AlH(CH3)2 adsorbed on Al-terminated NiAl(100)
functional: detailed balance with unit sticking on r2SCAN+rVV10//rev-vdW-DF2
remark: the same calculation in rev-vdW-DF2 missed its lab check on binding energies; some starts fell apart, so it may be short-lived
base-10 logarithm of the desorption rate constant in s⁻¹ at 200 °C: -7.5
base-10 logarithm of the desorption rate constant in s⁻¹ at 300 °C: -3.2
base-10 logarithm of the desorption rate constant in s⁻¹ at 400 °C: -0.1

Al(MeCp)Cl2 adsorbed on Al-terminated D023-ZrAl3(110)
functional: detailed balance with unit sticking on RPBE//rev-vdW-DF2
remark: the same calculation in rev-vdW-DF2 missed its lab check on binding energies
base-10 logarithm of the desorption rate constant in s⁻¹ at 200 °C: 7.7
base-10 logarithm of the desorption rate constant in s⁻¹ at 300 °C: 9.4
base-10 logarithm of the desorption rate constant in s⁻¹ at 400 °C: 10.6

Al(N(CH3)2)2Cp adsorbed on Al/Cu-terminated η2-CuAl(001) (axes b < c < a)
functional: detailed balance with unit sticking on optB88-vdW//rev-vdW-DF2
remark: the same calculation in rev-vdW-DF2 missed its lab check on binding energies; an adsorbate's ring lies on the surface, and has nearly left its metal
base-10 logarithm of the desorption rate constant in s⁻¹ at 200 °C: -13.5
base-10 logarithm of the desorption rate constant in s⁻¹ at 300 °C: -7.3
base-10 logarithm of the desorption rate constant in s⁻¹ at 400 °C: -2.9